First-principles data

| compound | space group | theory | result |
|---|---|---|---|
| RbTlSnCl4 | I4mm | r2SCAN+rVV10 | energy above hull 91 meV/atom; cohesive energy 3.16 eV/atom; density 3.81 g/cm³; formation energy with spin-orbit coupling -1.433 eV/atom |
| SrTaS3 | Pnma | r2SCAN meta-GGA | field gradient Vzz (Sr) 2.14 ×10²¹ V/m²; field gradient's asymmetry (Sr) 0.89; quadrupole coupling size (Sr) 15.8 MHz; highest NQR line (Sr) 2.46 MHz; field gradient Vzz (Ta) -14.1 ×10²¹ V/m²; field gradient's asymmetry (Ta) 0.42 |